crystal  system  functional  remark  lower bound on the uptake rate on W(110) relative to that on Si<sub>3</sub>N<sub>4</sub> at 550 °C, as log10  upper limit of log10 of the uptake rate on W(110) over that on Si<sub>3</sub>N<sub>4</sub> at 550 °C
uncovered W(110) vs. NH<sub>2</sub>/NH-terminated amorphous Si<sub>3</sub>N<sub>4</sub> (4.3 and 4.3 per nm² respectively)  initial uptake of MoCl5 after the inhibitor benzaldehyde (100 Pa; a full layer wherever it stays), precursor partial pressure 10 Pa  transition-state theory on r2SCAN+rVV10 (no better than guessing on published processes)  this method missed its lab check on sticking probabilities; first steps on ideal surfaces, not a film's selectivity; one patch of a glass that a learned potential made; the limits are for a further step that takes 1 s or no time; the slab has a lower form; this approach missed its lab check on selectivity; uptake on Si3N4 may be too high; uptake on W(110) may be too high  -3.0  0.3